With rev-vdW-DF2, we obtain for an ordered monolayer of the phosphonic acid C11H26NO3P (R-PO(OH)2 → RPO3H* + ½ H2, R = 11-aminoundecyl) on bare Co(0001) (4.76 molecules per nm², 1 per cell) (remark: this kind of calculation missed its lab check) a monolayer thickness (from the uncoated surface's top atom to the molecules', not counting H) of 17.3 Å.
Calculations on an ordered monolayer of the phosphonic acid C4H11O3P (R-PO(OH)2 → RPO3H* + H*, R = butyl, H* on a surface anion) on adsorbate-free rutile-type TiO2(110) (areal density 5.23 nm⁻², 2-molecule supercell) with rev-vdW-DF2 (remark: this kind of calculation missed its lab check; sensitive to the slab's thickness; not every molecule is bonded to the surface; protons moved, so the layer isn't quite the equation's product) yield a monolayer thickness (from the uncoated surface's top atom to the molecules', not counting H) of 7.4 Å.
With rev-vdW-DF2, we obtain for an ordered monolayer of the carboxylic acid C12H24O3 (R-COOH → RCOO* + H*, R = 11-hydroxyundecyl, H* on a surface anion) on uncoated AlN(10-10) substrate (areal density 2.59 nm⁻², 2-molecule supercell) (remark: this kind of calculation missed its lab check) a monolayer thickness (from the uncoated surface's top atom to the molecules', not counting H) of 8.9 Å.
With rev-vdW-DF2, we obtain for an ordered monolayer of the sulfonic acid C10H5F17O3S (R-SO3H → RSO3* + ½ H2, R = 1H,1H,2H,2H-perfluorodecyl) on bare RuAl(110) (2.66 molecules per nm², 1 per cell) (remark: this kind of calculation missed its lab check; r2SCAN+rVV10's magnetism here may be an artefact) a monolayer thickness (from the uncoated surface's top atom to the molecules', not counting H) of 12.7 Å.
With rev-vdW-DF2, we obtain for an ordered monolayer of the phosphonic acid C10H6F17O3P (R-PO(OH)2 → RPO3H* + ½ H2, R = 1H,1H,2H,2H-perfluorodecyl) on bare Rh(111) (2.3 molecules per nm², 1 per cell) (remark: this kind of calculation missed its lab check) a monolayer thickness (from the uncoated surface's top atom to the molecules', not counting H) of 11.9 Å.
Calculations on an ordered monolayer of the sulfonic acid C12H26O3S (R-SO3H → RSO3* + H*, R = dodecyl, H* on a surface anion) on bare MgO(100) (3.79 molecules per nm², 1 per cell) with rev-vdW-DF2 (remark: this kind of calculation missed its lab check) yield a monolayer thickness (from the uncoated surface's top atom to the molecules', not counting H) of 13.0 Å.
Calculations on an ordered monolayer of the silanetriol C10H7F17O3Si (O-H* + R-Si(OH)3 → O-Si(OH)2R* + H2O, R = 1H,1H,2H,2H-perfluorodecyl) on hydroxylated monoclinic HfO2(001) with 7.6 bridging OH per nm² (areal density 3.79 nm⁻², 1-molecule supercell) with rev-vdW-DF2 (remark: this kind of calculation missed its lab check; the silanes aren't cross-linked) yield a monolayer thickness (from the uncoated surface's top atom to the molecules', not counting H) of 14.4 Å.
With rev-vdW-DF2, we obtain for an ordered monolayer of the thiol C12H26S (R-SH → RS* + ½ H2, R = dodecyl) on bare Re(0001) (5.08 molecules per nm², 1 per cell) (remark: this kind of calculation missed its lab check) a monolayer thickness (from the uncoated surface's top atom to the molecules', not counting H) of 15.7 Å.
Calculations on an ordered monolayer of the carboxylic acid C13H23F3O2 (R-COOH → RCOO* + H*, R = 12,12,12-trifluorododecyl, H* on a surface anion) on adsorbate-free rutile-type SnO2(110) (areal density 2.33 nm⁻², 1-molecule supercell) with rev-vdW-DF2 (remark: this kind of calculation missed its lab check; sensitive to the slab's thickness) yield a monolayer thickness (from the uncoated surface's top atom to the molecules', not counting H) of 9.6 Å.
With rev-vdW-DF2, we obtain for an ordered monolayer of the phosphonic acid C2H7O3P (R-PO(OH)2 → RPO3H* + ½ H2, R = ethyl) on Pt(111) (clean surface) (areal density 3.75 nm⁻², 1-molecule supercell) (remark: this kind of calculation missed its lab check) a monolayer thickness (from the uncoated surface's top atom to the molecules', not counting H) of 4.5 Å.
With rev-vdW-DF2, we obtain for an ordered monolayer of the phosphonic acid C10H6F17O3P (R-PO(OH)2 → RPO3H* + H*, R = 1H,1H,2H,2H-perfluorodecyl, H* on a surface anion) on bare rutile GeO2(110) (3.74 molecules per nm², 2 per cell) (remark: this kind of calculation missed its lab check; sensitive to the slab's thickness; a proton has passed between the heads, so the equation gives their average form) a monolayer thickness (from the uncoated surface's top atom to the molecules', not counting H) of 14.6 Å.
Calculations on an ordered monolayer of the alkyne C8H6 (R-C≡CH → RCC* + ½ H2, R = phenyl) on uncoated TiN(100) substrate (areal density 3.74 nm⁻², 1-molecule supercell) with rev-vdW-DF2 (remark: this kind of calculation missed its lab check) yield a monolayer thickness (from the uncoated surface's top atom to the molecules', not counting H) of 5.8 Å.